First-principles data

hexagonal Ir3GaGe2 (P6/mmm) was studied in PBEsol (remark: without LO-TO splitting), where its highest phonon wavenumber at q = 0 (without LO–TO splitting) equals 277 cm⁻¹.
rhombohedral Ga5N4As (R3m) was studied in PET-MAD-S 1.6 (machine-learned potential) (remark: without LO-TO splitting), where its highest phonon wavenumber at q = 0 (without LO–TO splitting) equals 686 cm⁻¹.